compound	method	valence offset (film less substrate) [eV]	conduction offset (film less substrate) [eV]
CdCN$_{2}$(01$\bar{1}$2) (R$\bar{3}$m)/GaSb(100) (F$\bar{4}$3m)	r2SCAN+rVV10 with HSE06 band edges	-2.17	0.82
Fm-3m K2SiF6(111) on P63/mmc InSe(0001)	r2SCAN+rVV10 with HSE06 band edges	-3.81	5.27